First-principles data

crystal, symmetry, experiment, theory, remark, bulk modulus [GPa]
Y6Pd2LiAg3, #107, -, MACE-MPA-0 (machine-learned potential), -, 60
Ba2HfS2Te2, #139, -, SevenNet-l3i5 (machine-learned potential), -, 41
Sc3Sb2Se, #164, -, DFT (PBEsol), -, 77
MgBePb2P2As2, #1, -, SG4, -, 57
V2Fe, #164, -, DFT (PBEsol), -, 242
ZrTa2Si2, #127, -, DFT (PBEsol), -, 194
InGa5P6, #156, -, MACE-MPA-0+D3(BJ) (machine-learned potential), -, 81
Ge5Sn3C6, #8, -, PET-MAD-S 1.6 (machine-learned potential), -, 65
V2IrC, #166, -, DFT (PBEsol), -, 295
Sr2MgZn, #160, -, PET-OMat-S (machine-learned potential), -, 17
Ge3S5Se, #8, -, PET-MAD-S 1.6+D3(BJ) (machine-learned potential), -, 46
Pt4Pd4MgCd, #12, -, DFT (PBEsol), doubtful: it relaxed to a cell whose proportions differ from the given one's by over 8%, 199
Ru, #225, "Ru (P63/mmc): bulk modulus = 320.8 GPa (298 K, isothermal)", DFT (PBEsol), -, 344
HfZr3N2, #38, -, SevenNet-l3i5 (machine-learned potential), -, 168
Mg2Mn5STe6, #160, -, PET-OMat-S (machine-learned potential), not the ground state, 38
BiAlF6, #148, -, vdW-DF3-opt2, doubtful: it relaxed to a cell whose proportions differ from the given one's by over 8%, 28
ScTlGeI6, P312, -, DFT (PBEsol), -, 16
SnAgIn, #129, -, DFT (PBEsol), -, 64
ZrRuAuZn, I-4m2, -, DFT (PBEsol), -, 180
AlNiP, #129, -, DFT (PBEsol), -, 142
BaSr3Li4Sb4, #12, -, DFT (PBEsol), -, 35
MgPt2In, #139, -, hybrid DFT (HSE06), -, 153
Sc3InO6, P-3m1, -, SevenNet-l3i5 (machine-learned potential), -, 149
CsRbMg2P2, P4mm, -, PET-MAD-S 1.6 (machine-learned potential), -, 24